DFT results

HSE06 hybrid DFT run on Al2C3N6 (R-3c, #167) finished: calculated min. direct gap = 4.21 eV
r²SCAN+rVV10 run on MgCd3Sb2As6 (P1) finished: shear modulus G = 20 GPa, Young's modulus (Y) = 52 GPa